| Compound | Space group | System | Functional | Remark | Result |
|---|---|---|---|---|---|
| Mo$_{2}$NiRu$_{3}$(11-20) slab | P-6m2 | 8.2 Å film | LDA | doubtful: the run may have ended in a false, metastable or unconverged electronic or spin state | spin polarisation near the Fermi level -0.99 %; largest spin moment on one atom 0.045 μB |
| lithium fluorosulfonate (LiSO$_{3}$F) | C2/m | Ni$_{\mathrm{Li}}$ defect, 1 in 8 | r²SCAN+rVV10 | - | net spin moment of the cell 1 μB; largest spin moment on one atom 0.944 μB |